When rhombohedral Cu13Sr2Ba2 (R-3m, No. 166) is calculated with DFT-PBE, the atomic volume is 22.4 A^3/atom.